Simulation summary

With r²SCAN, we obtain for a (111)-oriented surface of AlCa$_3$O$_{12}$Ti$_3$Y in P1 an E$_{surf}$ of 1.45 J m-2.
With r²SCAN, we obtain for CFe$_2$Ga in P6$_3$/mmc a largest atomic magnetic moment of 1.62 Bohr magnetons, a μ$_{0M}$ of 0.00 T, a magnitude of the spin polarization at the Fermi level of 0.00 % and a lowest energy among non-FM spin configurations, referenced to FM of -57.3 meV per magnetic atom.
With r2SCAN0, we obtain for lithium hexafluoroaluminate (Li$_3$AlF$_6$) in Pna2$_1$ an atomic volume of 9.2 Å³/atom.
With r²SCAN, we obtain for CaFeMgTe$_3$ in P-1 a largest atomic magnetic moment of 3.25 Bohr magnetons, a μ$_{0M}$ of 0.00 T, a magnitude of the spin polarization at the Fermi level of 0.00 % and a lowest energy among non-FM spin configurations, referenced to FM of -204 meV per magnetic atom.
Calculations on CuF$_4$V in P2$_1$2$_1$2 with r2SCAN+U (remark: the magnetic order is undecided) yield a net magnetization of 0.33 μB/atom.
Calculations on HfMn$_2$Se$_4$ in P-3m1 with r2SCAN+rVV10 yield an atomic volume of 24.6 Å³/atom.
With r2SCAN+rVV10, we obtain for a (10-11)-oriented surface of HgNa$_2$Sn in P6$_3$/mmc an E$_{surf}$ of 0.55 J m-2.
Calculations on CHfO$_4$ in P-62m with r2SCAN+rVV10 yield a net magnetization of 0.00 μB/atom.
With HSE06, we obtain for O$_4$TcV in I4$_1$md a calculated bandgap energy of 1.30 eV.
With r²SCAN, we obtain for a (201)-oriented surface of Mn$_4$PtRh$_3$ in P4/mmm an electron work function of 4.65 eV.
With r²SCAN, we obtain for a (20-25)-oriented surface of C$_4$MoRe$_4$W in P-6m2 an E$_{surf}$ of 3.85 J m-2.
Calculations on AlSb$_4$Y$_3$ in Pnma with r2SCAN+rVV10 yield a calculated bandgap energy of 0.00 eV.